Calculated properties

[r²SCAN] SrNiIn4 in Cmcm, r2SCAN structure, axes a < c < b: ρλ along the a axis at constant λ = 12.0 ×10⁻¹⁶ Ω m², ρλ along the b axis at constant λ = 23.4 ×10⁻¹⁶ Ω m², product of bulk resistivity and electron mean free path for current along c, with constant mean free path = 17.4 ×10⁻¹⁶ Ω m², ρ×λ figure of merit (constant mean free path, from the isotropic average of the conductivity tensor) = 16.3 ×10⁻¹⁶ Ω m²
[RPBE//r²SCAN+rVV10] Ru(0001) with an ordered (2×2) adlayer of hcp-site O at θ = 1/4, reaction N2H4 → NHNH2* + H* (dissociative adsorption), 1.01 nm² cell (remark: r2SCAN+rVV10 missed its lab check on barriers): forward reaction barrier from the adsorbed state = 0.61 eV, TS energy vs. separated reactants = -0.24 eV, backward reaction barrier = 0.06 eV
[B3LYP-D4/C-PCM with no outer waters] aqueous [Ni(C2H3O2)(H2O)5]⁺, octahedral, triplet, ligand bound by 1 carboxyl O; ligand, in any protonation state: acetate: max. harmonic vib. freq. = 3825 cm⁻¹
[transition-state theory on RPBE//r²SCAN+rVV10] α-cristobalite SiO2(101) with single silanols (one OH per surface Si) at 4.9 per nm², reaction O-GaMe2* + H2O → O-GaMe(OH)* + CH4 (co-reactant's ligand exchange; following O-H* + GaMe3 → O-GaMe2* + CH4; the grafted Ga is bonded to one O and one OH of the surface), 1.63 nm² cell (remark: r2SCAN+rVV10 missed its lab check on barriers): log10 of the rate constant in s⁻¹ from the adsorbed state at 300 °C = 1.4, log10 of the rate constant in s⁻¹ from the adsorbed state at 400 °C = 2.9
[ωB97X-D3(BJ)] gas-phase transition state leading from Ru(CH2CHCHCH2)(CO)2 and Si2H6 to the oxidative-addition product Ru(CH2CHCHCH2)(SiH3)2(CO)2, singlet path: breaking Si-Si bond distance = 2.35 angstrom, MBO(Si–Si) for the bond being broken = 0.86, Ru-Si distance (shorter forming bond) = 2.80 Å, Ru-Si Mayer bond order (shorter forming bond) = 0.25, Ru-Si distance (longer forming bond) = 3.03 Å, Ru-Si Mayer bond order (longer forming bond) = 0.16
[r²SCAN+rVV10] clean Si(001) 2×1 surface, four-dimer cell, reaction PH3(g) → PH2* + H* (dissociative adsorption) at the two atoms of one dimer (bare Si and bare Si), 1.18 nm² cell: bond distance of the new P-Si bond in the product state = 2.27 angstrom, bond distance of the new H-Si bond in the product state = 1.49 angstrom
[r²SCAN+rVV10] amorphous Al2O3 film surface with an areal OH density of 7.2/nm², reaction C6H6N* + H2O → aniline + OH* at a full inhibitor layer of aniline (bound by aniline + OH* → C6H6N* + H2O; 4.5 per nm²), 1.11 nm² cell (remark: this method missed its lab check on layers' densities and losses; one patch of a glass that a learned potential made; the slab has a lower form): energy of the adsorbed products relative to the separated reactants = -0.68 eV, overall reaction energy, separated reactants to separated products = -0.20 eV, by-product desorption energy = 0.48 eV
[scalar-relativistic r²SCAN] isolated He⁰–Pt⁰ atom pair, lowest electronic state found, relative to the separate atoms (remark: not checked against measurements): pair potential V(r) at r = 0.1 Å = 9526.5 eV, pair potential V(r) at r = 0.125 Å = 6493.2 eV, pair potential V(r) at r = 0.15 Å = 4621.5 eV, pair potential V(r) at r = 0.2 Å = 2554.7 eV, pair potential V(r) at r = 0.25 Å = 1558.2 eV, pair potential V(r) at r = 0.3 Å = 1022.8 eV
[LAK on r²SCAN geometries] low-density amorphous InGaZnO4 (5.53 g/cm³), Zn atom (bonded to 5 O; 3.31 Å from the defect) at an O vacancy holding one H (charge +1; as H on metal; the missing O was bonded to 3 In and 1 Zn; nearest metals In at 1.8 Å, In at 2.5 Å, In at 2.8 Å, In at 2.9 Å and Zn at 3.0 Å) (remark: such values missed their lab check; a learned potential made the glass): ⁶⁷Zn quadrupolar coupling constant C_Q = 20.7 MHz
[RPBE] coincidence interface of tetragonal MoSi2(110) with Ru(0001), matched at 7:19 surface cells, rotated by 4.2°, Ru strained by 1.6% and 1.3% (remark: not checked against measurements; an idealized interface): W_sep for cleavage within the MoSi2, interfacial MoSi2 layer left on the interface = 3.24 J/m²
[a collision-limit estimate on CCSD(T)//PBE0-D3(BJ)] gas-phase reaction GaMe2(iPr) → GaMe2 + iPr (remark: not checked against measurements): log10 of the upper limit to the high-pressure-limit rate constant (s⁻¹) at 200 °C = -12.4, log10 of the upper limit to the high-pressure-limit rate constant (s⁻¹) at 300 °C = -7.0, log10 of the upper limit to the high-pressure-limit rate constant (s⁻¹) at 400 °C = -3.1
[r²SCAN] amorphous mixed oxide of indium, gallium and zinc in the atomic proportions 1:1:2, O atom (bonded to 1 In, 1 Ga and 1 Zn; 3.07 Å from the defect) at an O vacancy holding one H (charge +1; as H on metal; the missing O was bonded to 1 In and 2 Zn; nearest metals Zn at 1.8 Å, Zn at 1.9 Å, In at 2.8 Å, Zn at 2.8 Å and Zn at 3.3 Å) (remark: such values missed their lab check; a learned potential made the glass): nuclear quadrupole coupling constant C_Q of ¹⁷O = 4.40 MHz, EFG asymmetry parameter η = 0.35
[HSE06 on r²SCAN+rVV10 geometries] perovskite CaTiO3, (111) film clamped to the lattice of SrRuO3, space group Pc (remark: not checked against measurements): computed bandgap energy = 4.13 eV
[a collision-limit estimate on ωB97M(2)//PBE0-D3(BJ)] gas-phase reaction AlH2(SiMe3) → AlH2 + SiMe3 (remark: not checked against measurements): log10 of the upper limit to the high-pressure-limit rate constant (s⁻¹) at 200 °C = -14.1, log10 of the upper limit to the high-pressure-limit rate constant (s⁻¹) at 300 °C = -8.6, log10 of the upper limit to the high-pressure-limit rate constant (s⁻¹) at 400 °C = -4.7
[ωB97M-V/SMD//B3LYP-D4] Si–O bond scission in Si(CH3)2(OH)–OSiH3 (low-k SiCOH cluster model) by HF together with H3O⁺ in water, 3 further explicit waters, etchant at 1 mol/L, its parts already together, direct path with no adduct (remark: this method missed its lab check): electronic energy of the pre-reaction complex with respect to the separated reactants = -43.8 kJ mol⁻¹, electronic energy of the transition state relative to the separated reactants (Si-F forms, Si-O breaks and 3 H transfers) = 14.5 kJ/mol, E_elec(PC) rel. to isolated reactants = -60.0 kJ mol⁻¹
[HISS] Cl_O in amorphous In-Ga-Zn-O (In:Ga:Zn = 2:3:1), at an O site originally bonded to Ga at 1.83 Å, In at 2.01 Å, In at 2.33 Å, Fermi level at the conduction band minimum, against ½Cl2 and ½O2 (remark: a learned potential made the glass; not checked against measurements; one site in one model): defect formation energy, q = +1 = 2.82 eV